Computed values

When LiAg₂Sn (Fm-3m) (in the LiPd₂Sn lattice) is calculated with MACE-MPA-0 (machine-learned potential), the bulk modulus B_0 is 138 GPa.
We ran PET-OMAD-S (machine-learned potential) on ScNbCS (R3m) and found that its bulk modulus B_0 is 158 GPa.
We ran MACE-MPA-0+D3(BJ) (machine-learned potential) on ordered In₀.₅Al₁.₅O₃ (R3) and found that its bulk modulus B_0 is 212 GPa.
We ran PBE+D3(BJ) on ordered In₀.₅Ga₀.₅S (P-6m2) and found that its bulk modulus B_0 is 31 GPa.
When RbCdBr₃ (rubidium cadmium bromide) (Pm-3m) is calculated with SevenNet-0 (machine-learned potential), the bulk modulus B_0 is 26 GPa.
We ran optB88-vdW on 2H-tungsten ditelluride (P6₃/mmc) and found that its bulk modulus B_0 is 39 GPa.
We ran DFT-LDA on Ga₂AlSb₃ (P3m1) and found that its bulk modulus B_0 is 56 GPa.
We ran GGA-PBEsol on Ru₂Ni (P6₃/mmc) and found that its bulk modulus B_0 is 299 GPa.